α-gallium nitride, P substituting for N paired with Ca substituting for Ga (P_N–Ca_Ga), spin magnetic moments of 1 and 0 μB in charge states +2 and +1, respectively, metastable in charge state +2 | r2SCAN (remark: it has rearranged away from the named sites; one charge is never the lowest (negative U); one charge would lose its carrier to a band; this method missed its lab check) | (2+/+) charge transition level above the VBM -0.36 eV | (2+/+) charge transition level below the CBM 2.73 eV